crystal & space group & system & experiment & theory & remark & net magnetic moment [μB per atom] \\
\hline
Sc$_3$FeO$_6$ & Cmc2$_1$ & spins antiparallel between neighbouring (001) planes & - & MS0 & - & 0.0 \\
Ti$_3$RuCoCu & I4/mmm & biaxially strained by +1.5% in the (001) plane & - & TASK & - & 0.0 \\
UFe2Si2 & I4/mmm & +1.5% biaxial strain in the (001) plane & - & TM & - & 0.2 \\
Ba$_3$SrV$_2$O$_8$ & Amm2 & - & - & DFT-PBEsol & - & 0.1 \\
Cr$_3$Pd & Pm$\bar{3}$n & using the V$_3$Pd cell parameters & - & SCAN+rVV10 & - & 1.0 \\
VTe & Cmcm & +2% biaxial strain in the (001) plane & - & DFT (LDA) & - & 0.0 \\
MnB$_2$ & P6/mmm & uniaxial strain ∥ [0001]: -1.2% & unstrained MnB2 (AlB2 type, P6/mmm): saturation moment per atom = 0.0633 μB & DFT-HSE06 & - & 0.0 \\
L12 FePt$_3$ & Pm$\bar{3}$m & at 5 GPa & FePt3 (disordered, Fm-3m) at ambient pressure: saturation moment per atom = 1 μB (disordered by plastic deformation, 24.9 at.% Fe) & DFT-r2SCAN & not the ground state & 1.2 \\
LaFe$_2$Pb & P6$_3$/mmc & - & - & AM05 & - & 0.9 \\
MnS$_2$ & P$\bar{3}$m1 & biaxially strained by +1.2% in the (0001) plane & - & MVS & - & 1.0 \\
Ca$_2$MgRhO$_6$ & R$\bar{3}$ & -3.6% biaxial strain parallel to (0001), zero out-of-plane strain & - & OFR2 & not the ground state & 0.0 \\
Mn$_3$Fe$_3$Pt$_2$Ni$_2$ & P4mm & at 6 GPa & - & DFT-PBEsol & - & 1.7 \\
NaFe$_2$Sb$_2$ & I4/mmm & uniaxial strain ∥ [100]: +1.6% & - & AM05 & - & 0.8 \\
LaMnSbO6 & P312 & - & - & PBEsol+SOC & - & 0.3 \\
NbCoSe$_2$ & P$\bar{4}$m2 & +3.6% biaxial strain parallel to (001), zero out-of-plane strain & - & HSEsol & - & 0.2 \\
CdCoC$_4$N$_4$Se$_4$ & I$\bar{4}$ & - & - & DFT (LDA) & - & 0.2 \\